Computed values

Compound  Space group  System  Theory  Remark  Result
Fe₄Ni₃Pt  Cmmm  -  PBE  -  first-shell Pt bond distance (max.) 2.598 Å
MnNiPdPt  Pmmm  under an applied pressure of 4 GPa  PBE  -  first-shell Pt bond distance (max.) 2.718 Å; volumetric change -2.136 %
Mn2Fe3Pt4Ni3  Amm2  +3% uniaxial strain along [001]  PBE  -  first-shell Pt bond distance (max.) 2.775 Å; average lateral strain -0.966 %
Mn2PtNi  Pmmm  +0.5% biaxial strain in the (001) plane  LDA  doubtful  first-shell Pt bond distance (max.) 2.643 Å; out-of-plane strain normal to (001) -0.289 %
Pt₃Si₄Ti  Pm  under an applied pressure of 3 GPa  PBE  -  first-shell Pt bond distance (max.) 3.043 Å; volumetric change -1.862 %
NiPd₂PtSi₄  Pm  uniaxial [010] strain of +2%  PBEsol  -  first-shell Pt bond distance (max.) 2.832 Å; average lateral strain -0.791 %
HfPtS₄  P2/m  uniaxial [001] strain of -3%  PBE+D3(BJ)  -  first-shell Pt bond distance (max.) 2.433 Å; average lateral strain 0.653 %
ordered Zr₀.₅Ti₀.₅PtSi₂  Pm  biaxial ε∥ = +0.75%, (010) plane  PBE  -  first-shell Pt bond distance (max.) 2.788 Å; out-of-plane strain normal to (010) -0.813 %
ordered PtSn₀.₅Si₀.₅  Pmn2₁  biaxial ε∥ = +1%, (001) plane  r2SCAN  -  first-shell Pt bond distance (max.) 2.984 Å; out-of-plane strain normal to (001) -1.016 %
Fe₉GePt₂  Cmmm  uniaxial [100] strain of -1.5%  PBE  -  first-shell Pt bond distance (max.) 2.654 Å; average lateral strain 0.571 %
Ir7Pt  Cmmm  +1.2% biaxial strain in the (010) plane  r2SCAN  -  first-shell Pt bond distance (max.) 2.765 Å; out-of-plane strain normal to (010) -1.014 %
ordered PtGe₀.₁₂₅Si₀.₈₇₅  Pm  biaxial ε∥ = -3%, (100) plane  PBEsol  -  first-shell Pt bond distance (max.) 3.043 Å; out-of-plane strain normal to (100) 3.594 %